Q: What does PET-MAD-S 1.6 (machine-learned potential) give for Ti3Mo5 (Fmmm)?
A: The lowest zone-center optical phonon frequency (negative if imaginary) is 153.9 1/cm.

Task: estimate the GGA-PBEsol result for K3RbS2 (P-4m2) (under 0.5 GPa).
Answer: lowest zone-center optical phonon frequency (negative if imaginary) 69.10 1/cm

Q: What does r²SCAN give for Ta4NiIr7 (C2/m) (+2% isotropic strain within the (001) plane)?
A: The lowest zone-center optical phonon frequency (negative if imaginary) is 50.90 1/cm.

Q: What does r²SCAN give for θ-TaN (P-6m2)?
A: The lowest zone-center optical phonon frequency (negative if imaginary) is 529.9 1/cm.

Task: estimate the GGA-PBEsol result for BeHgSn2As4 (I-42m).
Answer: lowest zone-center optical phonon frequency (negative if imaginary) 43.01 1/cm

Q: What does MACE-MPA-0 (machine-learned potential) give for Hf3ZrN4 (P4/mmm)?
A: The lowest zone-center optical phonon frequency (negative if imaginary) is 82.05 1/cm.

Q: What does r²SCAN give for AgCu2AsO4 (Pmn21)?
A: The lowest zone-center optical phonon frequency (negative if imaginary) is 50.52 1/cm.

Task: estimate the GGA-PBEsol result for Pb2SiGe3 (Cm).
Answer: lowest zone-center optical phonon frequency (negative if imaginary) 36.80 1/cm

Q: What does HSE give for Cu3Au-type HfPt3 (-1.5% isotropic strain within the (001) plane)?
A: The lowest zone-center optical phonon frequency (negative if imaginary) is 111.9 1/cm.

Q: What does GGA-PBEsol give for V2CuS4 (Imm2)?
A: The lowest zone-center optical phonon frequency (negative if imaginary) is 68.99 1/cm.

Q: What does PET-OMAD-S (machine-learned potential) give for Au2TeS3 (Cc)?
A: The lowest zone-center optical phonon frequency (negative if imaginary) is 19.38 1/cm.

Task: estimate the r2SCAN+rVV10 result for Si2Te (Cmcm) (at 8 GPa).
Answer: lowest zone-center optical phonon frequency (negative if imaginary) 14.57 1/cm